1. monoclinic Cu2SiS3 [Cc]: optB88-vdW formation enthalpy -0.57 eV/atom
2. Pt₂Mg₂Sr₂Si₃Ge [C2]: rev-vdW-DF2 (remark: doubtful) electronic density of states near the Fermi level (within about 0.2 eV) 0.380 states/eV per atom
3. In2Ga3As2Sb3 [R3m]: PET-OMAD-S (machine-learned potential) formation enthalpy -0.13 eV/atom
4. Zn₅S₂Se₂Te [Imm2]: DFT (PBEsol) lowest q = 0 optical phonon frequency ν_opt (minus sign if imaginary) 46.85 1/cm